Computed values

near-interface N_O in a-SiO2/a-InGaZnO4 (model 2), 3.5 Å into the amorphous InGaZnO4 from interface 1 / r²SCAN (remark: one site in one model; the glass itself may hold the carrier; includes a wider rearrangement of the stack; an unsure charge correction; the same calculation in HSE06 missed its lab check) / transition level above valence band of amorphous InGaZnO4 (+5/-1) 1.22 eV